cubic InP (F-43m), tellurium on the phosphorus sublattice at the P-core 30° Shockley partial dislocation, Burgers vector 1/6⟨112⟩, line along ⟨110⟩, glide plane (111), core structure: glide set, with its core atoms paired along the line, one defect per 16.7 Å of line / DFT-r2SCAN / nearest-neighbor distance of Te in bulk, q = +1 2.86 Å / Löwdin charge of Te in the bulk, charge state +1 0.07 e